Within DFT (r2SCAN), a (011) slab of In₂O₃ (diindium trioxide) (space group Pbca) (top layer half a layer of O, then In (out of In₂O), InO (out of In₂O), half a layer of O and In) is found to have a filled surface states above valence top of 0.36 eV and a tensile surface stress averaged over directions of -0.3 N/m.
A neutral Co vacancy (V_Co) in SrCo₂(PO₄)₂ (space group P1̄) (site 2i at 0.38 0.11 0.41, Co-rich) was studied in r²SCAN+U, where its change of net moment equals 3 μB.